We ran DFT (PBEsol) on L10 TiRh and found that its mean density of states in a window of roughly ±0.2 eV centred on EF is 1.239 states/eV per atom and its mean carrier speed at the Fermi energy is 3.503 10⁵ m/s.